transition-state theory on ωB97M-V//r²SCAN+rVV10 gives the reaction GeCl2(g) + Cl* → GeCl3* (insertion in a surface bond) at a surface Ge atom on Cl-passivated Ge(110) (1.36 nm² cell) (remark: not checked against measurements; includes the strain of a crowded layer) a base-10 logarithm of the per-site rate (s⁻¹, per free site) of barrier crossing from the gas at 1 Torr and 300 °C of -7.9, a base-10 logarithm of the per-site rate (s⁻¹, per free site) of barrier crossing from the gas at 1 Torr and 400 °C of -6.7, a base-10 logarithm of the per-site rate (s⁻¹, per free site) of barrier crossing from the gas at 1 Torr and 500 °C of -5.7, a log10 of the rate coefficient in s⁻¹ for crossing the barrier out of the adsorbed state at 300 °C of -0.6, a log10 of the rate coefficient in s⁻¹ for crossing the barrier out of the adsorbed state at 400 °C of 1.2 and a log10 of the rate coefficient in s⁻¹ for crossing the barrier out of the adsorbed state at 500 °C of 2.5.